Computed values

- trigonal Rb2NaRhBr6 (P-3m1): r²SCAN+rVV10 hole mass (in the ab plane) 4.6 m_e, hole mass (along c) 5.6 m_e
- monoclinic Na3InV2O8 (C2/m): r²SCAN hole mass (along b) 1.7 m_e, hole mass (at 9° from [101]) 2.1 m_e, hole mass (at 5° from [10−1]) 16 m_e
- monoclinic La2PdPtO6 (C2/m): r²SCAN hole mass (at 5° from c) 1.2 m_e, hole mass (along b) 2.0 m_e, hole mass (at 5° from the normal to the bc plane) 2.3 m_e
- NaSr3IrO6 (R-3c): r²SCAN hole mass (in the ab plane) 6.7 m_e, hole mass (along c) 20 m_e
- monoclinic Cs2LuP2S7 (C2): r²SCAN+rVV10 hole mass (along b) 0.90 m_e, hole mass (at 25° from [101]) 1.4 m_e, hole mass (at 17° from [10−1]) 4.7 m_e
- trigonal Sr(SH)2 (P-3m1): r²SCAN+rVV10 hole mass (in the ab plane) 1.1 m_e, hole mass (along c) 2.4 m_e
- AgGaSiO4 (I-4): r²SCAN hole mass (in the ab plane) 4.2 m_e, hole mass (along c) 8.7 m_e
- La3SiN3Se2 (R-3): r²SCAN hole mass (in the ab plane) 12 m_e, hole mass (along c) 11 m_e
- tetragonal PbCdIn2Cl6 (P4mm): r²SCAN+rVV10 hole mass (in the ab plane) 1.6 m_e, hole mass (along c) 0.36 m_e
- wendwilsonite (Ca2Mg(AsO4)2·2H2O): r²SCAN hole mass (at 3° from c) 4.3 m_e, hole mass (along b) 8.8 m_e, hole mass (at 3° from the normal to the bc plane) 14 m_e
- rhombohedral Rb2CrMoN4 (R3): r²SCAN hole mass (in the ab plane) 1.9 m_e, hole mass (along c) 0.56 m_e
- tetragonal CrVAsO6 (P42nm): r²SCAN+U hole mass (in the ab plane) 2.0 m_e
- monoclinic Bi2GaAlO6 (P21/c): r²SCAN hole mass (at 2° from the normal to the ab plane) 1.1 m_e, hole mass (along b) 1.2 m_e, hole mass (at 2° from a) 4.2 m_e
- orthorhombic Ag4Br3Cl (Pmmn): r²SCAN+rVV10 hole mass (along a) 0.40 m_e, hole mass (along c) 3.6 m_e, hole mass (along b) 5.9 m_e
- tetragonal SnGe2As4 (P-42m): r²SCAN+rVV10 hole mass (in the ab plane) 0.32 m_e, hole mass (along c) 0.45 m_e
- Y4Hf3O12 (P-1): r²SCAN hole mass (at 24° from [1−10]) 5.7 m_e, hole mass (at 12° from [011]) 8.3 m_e, hole mass (at 9° from [110]) 12 m_e
- MnSc2Se4 (C2/m): r²SCAN hole mass (along b) 0.34 m_e, hole mass (at 2° from c) 0.66 m_e, hole mass (at 2° from the normal to the bc plane) 1.2 m_e
- monoclinic C13H11N3O5 (P21): r²SCAN+rVV10 hole mass (at 2° from a) 11 m_e
- triclinic TlSn2VBr8 (P-1): r²SCAN+U+rVV10 hole mass (at 12° from the normal to the ab plane) 1.1 m_e, hole mass (at 10° from [110]) 3.2 m_e, hole mass (at 9° from [1−10]) 8.9 m_e
- orthorhombic LiB6O9F (Pna21): r²SCAN hole mass (along c) 5.2 m_e, hole mass (along a) 8.0 m_e, hole mass (along b) 14 m_e
- BaSrSeF2 (P4mm): r²SCAN+rVV10 hole mass (in the ab plane) 0.86 m_e
- monoclinic BiCdO2Cl (P21/m): r²SCAN+rVV10 hole mass (along b) 1.8 m_e, hole mass (at 3° from c) 2.8 m_e, hole mass (at 3° from the normal to the bc plane) 5.1 m_e
- C8H5F (P21): r²SCAN+rVV10 hole mass (at 3° from the normal to the bc plane) 2.1 m_e, hole mass (along b) 5.7 m_e, hole mass (at 3° from c) 17 m_e
- monoclinic Tl3HoSb2Se6 (C2/m): r²SCAN+rVV10 hole mass (at 9° from [10−1]) 0.81 m_e, hole mass (along b) 1.1 m_e, hole mass (at 15° from [101]) 1.2 m_e
- monoclinic SrCuSbSe3 (P21/m): r²SCAN+rVV10 hole mass (along b) 0.44 m_e, hole mass (at 17° from a) 37 m_e
- monoclinic ZrSnBr6 (C2/m): r²SCAN+rVV10 hole mass (at 2° from [101]) 0.25 m_e, hole mass (at 2° from [10−1]) 0.46 m_e, hole mass (along b) 10 m_e
- triclinic C16H22ORu (P-1): r²SCAN+rVV10 hole mass (at 7° from the normal to the ac plane) 5.1 m_e, hole mass (at 12° from the normal to the ab plane) 12 m_e, hole mass (at 9° from a) 42 m_e
- hexagonal BaLuSi4N7 (P63mc): r²SCAN hole mass (in the ab plane) 7.4 m_e, hole mass (along c) 0.81 m_e
- Cu2CoCrO4 (P-3m1): r²SCAN+U hole mass (in the ab plane) 3.2 m_e
- NiCr(PO4)2 (P1): r²SCAN+U hole mass (at 18° from c) 4.8 m_e, hole mass (at 11° from [1−10]) 14 m_e, hole mass (at 18° from [11−1]) 15 m_e
- BaCaGeSe4 (P21/m): r²SCAN+rVV10 hole mass (along b) 0.27 m_e, hole mass (at 22° from [101]) 2.4 m_e, hole mass (at 8° from [10−1]) 3.5 m_e
- monoclinic C6H12MnN8O2 (C2/c): r²SCAN+rVV10 hole mass (along b) 1.7 m_e, hole mass (along c) 22 m_e